## Mg2SnSiAs4 [I-4], -2% biaxial strain in the (100) plane
mTASK results
computed band gap: 2.21 eV

## IrCoAl2 [P4/mmm], +1% biaxial strain in the (001) plane
GGA-PBEsol results
computed band gap: 0.00 eV